| Formula | Symmetry | Case | Functional | Typical distance from Sn to the nearest Sn [Å] | Typical distance from Sn to the nearest Co [Å] | Typical distance from Sn to the nearest Si [Å] | Typical distance from Co to the nearest Co [Å] | Typical distance from Co to the nearest Si [Å] | Typical distance from Si to the nearest Si [Å] |
|---|---|---|---|---|---|---|---|---|---|
| CoSi₂ | Fm3̄m | randomly distributed substitutional Sn on Si sites, Si-site fraction 18%, overall site fraction 12.1/100 | DFT-PBEsol | 2.90 | 2.45 | 2.74 | 3.67 | 2.27 | 2.61 |